First-principles data

When the (Na_Sn–Y_Sn) defect complex in romarchite (stannous oxide) (charge 0, atom: Y with 4 O at 2.16 to 2.24 Å, part of the defect) is calculated with r2SCAN ΔSCF (remark: such values missed their lab check, which had only other elements), the initial-state component of the Y 3d XPS chemical shift, referenced to yttrium substituting for tin in the +1 charge state is -0.43 eV.

When F on O's site next to Si on Y's site in cubic Y2O3 [Ia-3] (charge -2, on the Y site with 6 O at 2.25 to 2.33 Å, atom: Y with 1 F at 2.19 Å and 5 O at 2.19 to 2.41 Å, 2.2 Å from the defect) is calculated with r2SCAN ΔSCF (remark: such values missed their lab check, which had only other elements), the initial-state Y 3d binding-energy shift with respect to the corresponding site in the pristine crystal is -0.44 eV.